Computed values

Ge2Ti2Te5 (P-3m1), +0.75% biaxial strain in the (11-20) plane by DFT (LDA) => average DOS within approximately ±0.2 eV of the Fermi level 0.722 states/eV per atom
chalcopyrite zinc tin phosphide (I$\bar{4}$2d) by revPBE+D3(BJ) => Debye temperature (elastic) 349.6 K [observed: Debye temperature = 352 K (chalcopyrite)]
HfFe$_{2}$C (Fm$\bar{3}$m) by MACE-MPA-0 (machine-learned potential) => cell volume per atom 11.3 Å³/atom
Sc4LiPb (P-6m2) by SevenNet-0 (machine-learned potential) => heat of formation -0.12 eV atom⁻¹